lead chloride (PbCl2) in Fm-3m; DFT (PBEsol); shear modulus (VRH average): 12.83 GPa; polycrystalline Young's modulus (Hill): 35.05 GPa; stiffness matrix element C11: 74.50 GPa; stiffness matrix element C12: 28.16 GPa; stiffness matrix element C44: 8.44 GPa [experiment: PbCl2 (orthorhombic, Pnma): shear modulus 10.24 GPa (298 K, Hill average of single-crystal constants, Brillouin scattering elastic constants)]
WSiC2 in P6_3mc; PET-OMat-S (machine-learned potential); shear modulus (VRH average): 88.19 GPa; polycrystalline Young's modulus (Hill): 232.8 GPa; stiffness matrix element C11: 346.3 GPa; stiffness matrix element C12: 200.9 GPa; stiffness matrix element C13: 91.84 GPa; stiffness matrix element C33: 480.9 GPa